We ran vdW-DF-cx on LiFeI4 [P2/m, No. 10] (ferromagnetic (010) planes stacked antiferromagnetically) (remark: doubtful: it includes the strain energy of another functional's geometry) and found that its total energy with respect to the ferromagnetically initialised solution is -73.44 meV per Fe atom.
When MnNi5Cu2 [I4/mmm] (at 4 GPa) is calculated with PBEsol, the volumetric change is -2.001 %.